Simulation summary

Q: What does rev-vdW-DF2//r²SCAN+rVV10 give for H2 adsorbed on amorphous SiO2 with 4.1 OH per nm², carrying the product of Mo(CO)6 → Mo(CO)5* + CO (1.45 nm² cell) (remark: not checked against measurements; one patch of a glass that a learned potential made; the slab has a lower form)?
A: The molecular adsorption energy (negative if bound) is -0.12 eV.

Q: What does r²SCAN+rVV10 give for antipolar orthorhombic (Pbca) Hf0.5Zr0.5O2 with Sn on 6.25% of the cation sites and uncompensated vacancies on 3.12% of the O sites (stress-free, one quasi-random Hf15Zr15Sn2O62 cell)?
A: The effective coordination number around Sn is 5.0, the average length of bonds to Sn is 2.283 Å, the effective coordination number around Hf is 6.7, the average length of bonds to Hf is 2.126 Å, the effective coordination number around Zr is 6.7 and the average length of bonds to Zr is 2.146 Å.

Task: estimate the PBEsol + Boltzmann transport with a constant relaxation time result for CaHg₃ (No. 194) (structure optimized with r2SCAN) (remark: the same calculation in r2SCAN missed its lab check on Hall coefficients for a constant mean free path; a component's sign depends on the scattering that is assumed).
Answer: normal Hall coefficient at 295 K (low field along a, negative for n-type conduction) -1.51 ×10⁻¹⁰ m³/C, R_H (ordinary, B → 0, B ∥ c, T = 295 K, negative if electron-like) 0.058 ×10⁻¹⁰ m³/C and ordinary R_H at 295 K (low-field limit, directional average, negative if electron-like) -0.989 ×10⁻¹⁰ m³/C

Task: estimate the HSE06 result for V_O defect in amorphous In-Zn oxide, In/Zn = 1/3 (mean over 3 sampled sites with 3 In + 1 Zn around O, Fermi level at the conduction band bottom, relative to ½O₂) (remark: a learned potential made the glass; not checked against measurements).
Answer: E_form, charge state +2 2.22 eV